DFT results

PBEsol+DMFT at 600 K run on trigonal TcMnI6 (P312), double counting: following, kelvin: 600 finished: proportion of states on the magnetic ions at that gap's poorer edge = 25 %
PBEsol+DMFT at 600 K run on rhombohedral CoZnCa3O6 (R-3c), double counting: following, kelvin: 600 finished: proportion of states on the magnetic ions at that gap's poorer edge = 74 %
PBEsol+DMFT at 600 K run on monoclinic CrNaGe2O6 (C2/c) finished: proportion of states on the magnetic ions at that gap's poorer edge = 75 %
PBEsol+DMFT at 600 K run on triclinic CoSr2SbO6 (P-1), double counting: following, kelvin: 600 finished: proportion of states on the magnetic ions at that gap's poorer edge = 76 %
PBEsol+DMFT at 600 K run on tetragonal Mn2BaP2 (I4/mmm), double counting: following, kelvin: 600 finished: proportion of states on the magnetic ions at that gap's poorer edge = 0.0 %
PBEsol+DMFT at 600 K run on CsCoO2 (Cmce) finished: proportion of states on the magnetic ions at that gap's poorer edge = 83 %
PBEsol+DMFT at 600 K run on orthorhombic TaNiSr4O8 (Cmmm), double counting: following, kelvin: 600 finished: proportion of states on the magnetic ions at that gap's poorer edge = 40 %
PBEsol+DMFT at 600 K run on monoclinic MnNiLa2O6, double counting: following, kelvin: 600 finished: proportion of states on the magnetic ions at that gap's poorer edge = 45 %
PBEsol+DMFT at 600 K run on tetragonal Mn3Sr2As2O2 (I4/mmm), double counting: following, kelvin: 600 finished: proportion of states on the magnetic ions at that gap's poorer edge = 34 %
PBEsol+DMFT at 600 K run on tetragonal Ba2MnO4F2·H2O (P-42_1m), double counting: following, kelvin: 600 finished: proportion of states on the magnetic ions at that gap's poorer edge = 0.0 %
PBEsol+DMFT at 600 K run on tetragonal Mn3Ba2Sb2O2 (I4/mmm), double counting: following, kelvin: 600 finished: proportion of states on the magnetic ions at that gap's poorer edge = 21 %
PBEsol+DMFT at 600 K run on MnV2O4 (I41/a), double counting: following, kelvin: 600 finished: proportion of states on the magnetic ions at that gap's poorer edge = 86 %
PBEsol+DMFT at 600 K run on CoMnSe2 (P-4m2), double counting: following, kelvin: 600 finished: proportion of states on the magnetic ions at that gap's poorer edge = 46 %
PBEsol+DMFT at 600 K run on monoclinic VTi2FeO7 (P2_1/c) finished: proportion of states on the magnetic ions at that gap's poorer edge = 68 %
PBEsol+DMFT at 600 K run on T′-La2CuO4 (I4/mmm), double counting: following, kelvin: 600 finished: proportion of states on the magnetic ions at that gap's poorer edge = 0.0 %
PBEsol+DMFT at 600 K run on tetragonal TcNiAc2O6 (P4/mbm), double counting: following, kelvin: 600 finished: proportion of states on the magnetic ions at that gap's poorer edge = 43 %
PBEsol+DMFT at 600 K run on rhombohedral Cr3Zn2O8 (R-3m), double counting: following, kelvin: 600 finished: proportion of states on the magnetic ions at that gap's poorer edge = 67 %
PBEsol+DMFT at 600 K run on FeAlO2 (R-3m), double counting: following, kelvin: 600 finished: proportion of states on the magnetic ions at that gap's poorer edge = 84 %
PBEsol+DMFT at 600 K run on tetragonal Cu2BaO3 (I4_1/amd) finished: proportion of states on the magnetic ions at that gap's poorer edge = 60 %
PBEsol+DMFT at 600 K run on cubic MoMn2O4 (Fd-3m), double counting: following, kelvin: 600 finished: proportion of states on the magnetic ions at that gap's poorer edge = 69 %
PBEsol+DMFT at 600 K run on trigonal CrTmTeO6 (P-31c) (remark: 4f levels left out) finished: proportion of states on the magnetic ions at that gap's poorer edge = 54 %
PBEsol+DMFT at 600 K run on monoclinic Ni3Mo2O11Te (C2/m) finished: proportion of states on the magnetic ions at that gap's poorer edge = 2 %
PBEsol+DMFT at 600 K run on monoclinic FeMg2O4 (C2/m), double counting: following, kelvin: 600 finished: proportion of states on the magnetic ions at that gap's poorer edge = 43 %
PBEsol+DMFT at 600 K run on monoclinic NiKO2 (C2/m), double counting: following, kelvin: 600 finished: proportion of states on the magnetic ions at that gap's poorer edge = 50 %